Simulation summary

| compound | system | method | remark | result |
|---|---|---|---|---|
| α-cristobalite SiO2(101) with 4.9 single Si-OH groups per nm² | reaction O-SiMe3* + O3 → O-SiMe2(CH2-OOOH)* (oxidant's insertion; following O-H* + SiMe3(NMe2) → O-SiMe3* + HNMe2; the grafted Si is bonded to one O of the surface), 1.63 nm² cell | r2SCAN+rVV10 | not checked against measurements | E_ads before reaction (negative = bound) -0.36 eV; energy of reaction, from isolated reactants to product -1.97 eV; best-site reaction energy, separated reactants to product (best of the sites found) -2.16 eV |
| bare β-Ga2O3(010) | ligand transfer O* + PCl3 → O-PCl2* + Cl*, which hands Cl to a top Ga atom (originally bonded to 3 O), 1.37 nm² cell | r2SCAN+rVV10 | not checked against measurements; the surface is metastable, as it has a lower form | E_ads before reaction (negative = bound) -1.34 eV; reaction energy referenced to the separated reactants -3.48 eV |
| InP(100)-(2×2), ending in P dimers with one H each | etch step *In + *PH2 + HF(g) → *In-F + PH3(g) (HF turning PH2 into PH3; once the site has reacted with 1 HF), 1.39 nm² cell | RPBE//r2SCAN+rVV10 | not checked against measurements | E_ads before reaction (negative = bound) -0.18 eV; reaction energy from the separated reactants to the separated products 1.40 eV |
| GaAs (110) surface, otherwise clean | reaction H2(g) + CH3* → H* + CH4(g) (exchange with a surface group; the molecule's H atom bonds to the surface group's C atom, and the rest of the molecule stays on the surface) at a surface Ga atom, a neighbouring As bears H, 1.35 nm² cell | ωB97M-V//r2SCAN+rVV10 | not checked against measurements | E_ads before reaction (negative = bound) -0.12 eV; reaction energy from separated reactants to separated products 0.02 eV; product-complex energy relative to the separated reactants (products adsorbed, not yet desorbed) -0.24 eV; desorption energy E_des (gaseous product) 0.26 eV |
| hydroxylated monoclinic HfO2(-111), with 2.3 terminal OH and 2.3 bridging OH per nm² | reaction O-H* + Hf(NEtMe)4 → O-Hf(NEtMe)3* + HNEtMe (first ligand exchange), 1.31 nm² cell | rev-vdW-DF2//r2SCAN+rVV10 | not checked against measurements | E_ads before reaction (negative = bound) -1.92 eV; reaction energy from separated reactants to separated products -2.71 eV; overall reaction energy at the best site found, separated reactants to separated products -2.78 eV; product-complex energy relative to the separated reactants (products adsorbed, not yet desorbed) -2.51 eV |
| Si(111), with one F on each top Si atom | etch step (*Si)3SiF + CF3(g) → (*Si)2SiF(CF3) + *Si• (CF3• breaking the Si-Si back bond), 1.15 nm² cell | HSE06-D3(BJ)//r2SCAN+rVV10 with a CCSD(T) cluster correction | not checked against measurements | E_ads before reaction (negative = bound) -0.11 eV |
| bare amorphous Al2O3 | ligand transfer O* + Hhfac → O-H* + hfac*, which hands hfac to a top Al atom (originally bonded to 3 O), 1.11 nm² cell | r2SCAN+rVV10 | not checked against measurements; one patch of a glass that a learned potential made | E_ads before reaction (negative = bound) -1.49 eV; reaction energy referenced to the separated reactants -2.84 eV; reaction energy (from the separated reactants to the product, in the surface's lowest form found) -3.15 eV |
| Ge(111)-H surface | reaction SnH4(g) + H* → SnH3* + H2(g) (exchange with a surface group; the two bonds swap partners) at a surface Ge atom, 1.25 nm² cell | HSE06-D3(BJ)//r2SCAN+rVV10 with a ωB97M-V cluster correction | not checked against measurements | E_ads before reaction (negative = bound) -0.24 eV |